DFT results

1. Zr2MnH6 in I4/mmm: r2SCAN meta-GGA average volume per atom 9 Å³ per atom
2. Ca1 N1 O2 Ta1 in P-1: HSE06 hybrid DFT average volume per atom 13 Å³ per atom